Calculated properties

Task: estimate the r²SCAN+D3(BJ) result for trigonal Te4As3PI4 (space group No. 156) (uniaxially strained by +1.6% along [1-100]).
Answer: average volume per atom 31.6 Å³/atom

Task: estimate the DFT (r2SCAN) result for Li6PO5Br (space group F-43m) (on the lattice of Li6PO5Cl).
Answer: lowest zone-center optical phonon frequency (negative if imaginary) 78.42 cm-1, mean high-frequency relative permittivity 2.751, n_avg (long-wavelength limit, mean over directions) 1.659 and birefringence (n_e − n_o) 0.000

Q: What does PET-OMAD-S (machine-learned potential) give for trigonal TiVSiC3 (space group No. 156)?
A: The lowest zone-center optical phonon frequency (negative if imaginary) is 116.7 cm-1.

Q: What does DFT (PBEsol) give for orthorhombic Mg3Sr2O5 (space group No. 71)?
A: The ΔE_f is -2.63 eV/atom.

Q: What does DFT (LDA) give for CdCoNiPb (space group F-43m)?
A: The net spin moment is 0.05 μ_B/atom.

Q: What does hybrid DFT (HSE06) give for tetragonal CuTa8 (space group No. 139)?
A: The ΔE_f is 0.04 eV/atom.

Task: estimate the DFT (PBEsol) result for orthorhombic In2CuAg (space group No. 38).
Answer: density of electronic states g(E) within roughly 0.2 eV on either side of the Fermi level 0.289 states/eV per atom, VRH shear modulus G 22.34 GPa, E_VRH 61.32 GPa, direction-averaged ω_p 7.918 eV, direction-averaged ρλ 9.769 10⁻¹⁶ Ω m² and VRH Poisson's ratio 0.372

Task: estimate the DFT (r2SCAN) result for Ga2TaBiO8 (space group Cmmm).
Answer: average volume per atom 11.3 Å³/atom

Q: What does SevenNet-l3i5 (machine-learned potential) give for rhombohedral Rh3InSrBaO8 (space group No. 160)?
A: The average volume per atom is 15.3 Å³/atom.

Q: What does mBEEF give for tetragonal AlRu3W2 (space group No. 123) (fixed Ti2Ru3Al cell)?
A: The calculated band gap is 0.00 eV.

Q: What does DFT (LDA) give for tetragonal NiMgO2 (space group No. 141) ((001) in-plane biaxial strain of -1%) (remark: not the ground state)?
A: The net spin moment is 0.24 μ_B/atom.

Q: What does DFT (PBEsol) give for Cd5BeS4Se2 (space group Pmm2) (remark: doubtful)?
A: The low-frequency dielectric constant is 10.3.

Q: What does HISS give for triclinic AlInCu2Se3S (space group No. 1) (remark: without LO-TO splitting)?
A: The highest optical phonon frequency at Γ is 420 cm-1.

Task: estimate the DFT (PBEsol) result for cubic CoAgP (space group No. 216).
Answer: ΔE_f 0.12 eV/atom

Task: estimate the PET-MAD-S 1.6 (machine-learned potential) result for rhombohedral Sn4SSe2Te (space group No. 160).
Answer: average volume per atom 28.4 Å³/atom

Task: estimate the DFT (PBEsol) result for ZrGe2 (space group P6222).
Answer: lowest zone-center optical phonon frequency (negative if imaginary) 95.52 cm-1

Q: What does hybrid DFT (HSE06) give for tetragonal Sn3CuBa (space group No. 107) ((100) in-plane biaxial strain of +0.5%)?
A: The calculated band gap is 0.00 eV.

Task: estimate the PET-MAD-S 1.6 (machine-learned potential) result for orthorhombic AgK2F3 (space group No. 71).
Answer: ΔE_f -2.34 eV/atom

Task: estimate the hybrid DFT (HSE06) result for Cd3ZnSe4 (space group Amm2) (+2.4% shear strain between [010] and [100]).
Answer: average distance from each atom to its closest neighbor 2.567 Å, minimum distance from Se to its nearest neighbors 2.497 Å and longest Se bond length in the first coordination shell 2.675 Å

Q: What does r²SCAN+SOC give for rhombohedral SnNiF6 (space group No. 148)?
A: The largest local spin magnetic moment μ_spin is 1.790 μB and the maximum absolute site-resolved orbital moment m_orb is 0.089 μB.

Q: What does DFT (r2SCAN) give for Rb2TiCl4Br2 (space group I4/mmm) (remark: doubtful)?
A: The electron effective mass m* is 2.42 mₑ.

Q: What does DFT (PBEsol) give for tetragonal RuCs2O2Cl4 (space group No. 139) (remark: doubtful: two programs disagree under PBEsol)?
A: The lowest zone-center optical phonon frequency (negative if imaginary) is -111.1 cm-1.

Task: estimate the DFT (PBEsol) result for tetragonal Zn5Se4Te (space group No. 119) ((100) in-plane biaxial strain of -1%) (remark: without LO-TO splitting).
Answer: highest optical phonon frequency at Γ 235 cm-1

Q: What does r²SCAN+SOC give for tetragonal NiPt2Zr (space group No. 123)?
A: The density of electronic states g(E) within roughly 0.2 eV on either side of the Fermi level is 0.253 states/eV per atom.